Simulation summary

| Crystal | Symmetry | System | lab value | Theory | Result |
|---|---|---|---|---|---|
| SnGeO₄ | Cmmm, orthorhombic | under uniaxial strain of +3% in the [001] direction | - | PET-MAD-S 1.6 (machine-learned potential) | total energy per atom referenced to zero strain 9.732 meV per atom; uniaxial stress (tension positive) 9.511 GPa |
| SiC | P6₃mc, hexagonal | - | SiC (cubic, F-43m): smallest direct gap = 6.0 eV (300 K) | DFT (PBEsol) | computed lowest direct band-gap energy E_dir 2.978 eV |